Calculated properties

In–N bond cleavage in In(OH)₂(H₂O)-NH₂ (a cluster model of InN) by HF in aqueous solution (pathway with the entering group first bound to the metal, at 1 M etchant with 3 more explicit waters) was studied in LC-ωPBE-D3(BJ)/SMD//B3LYP-D4 (remark: this method missed its lab check; the change with temperature is unreliable; the metal has fewer neighbors than in many solids, so may react far more easily than its film; the metal may hold too few waters; ωB97M-V's barriers on metals are below measured ones), where its log10 of the Eyring rate per bond in s⁻¹ (80 °C, 1 mol/L of etchant) equals 5.3.

Si-O bond breaking by H₃PO₄(aq) in a cluster model of HSQ (SiH₂(OSiH₃)-OSiH₃) (microsolvated by 3 extra waters, 1 mol/L etchant, associative route) was studied in LC-ωPBE-D3(BJ)/SMD//B3LYP-D4 (remark: this method missed its lab check; the change with temperature is unreliable), where its log10 of the Eyring rate per bond in s⁻¹ (80 °C, 1 mol/L of etchant) equals 1.2 and its log10 of the Eyring rate per bond in s⁻¹ (160 °C, 1 mol/L of etchant) equals 1.4.

the aqueous oxidation of the Si-Si bond of Si(OSiH3)2(SiH3)-SiH3 (a cluster model of silicon under its native oxide) by peracetic acid (stepwise oxidation mechanism, 3 additional explicit waters, etchant concentration 1 mol/L) was studied in ωB97M-V/C-PCM//B3LYP-D4 (remark: this method missed its lab check; the change with temperature is unreliable), where its log10 of the Eyring rate per bond in s⁻¹ (80 °C, 1 mol/L of etchant) equals -3.6.

Within PBE0-D3(BJ)/SMD//B3LYP-D4, the aqueous reaction of water with the SiO₂ model cluster SiF₃-OSiF₃ that breaks the Si–O bond (neat H₂O, associative path, 3 added explicit H₂O) (remark: this method missed its lab check; the change with temperature is unreliable) is found to have a log10 of the Eyring rate per bond in s⁻¹ (80 °C, in pure water) of 8.0 and a log10 of the Eyring rate per bond in s⁻¹ (160 °C, in pure water) of 7.4.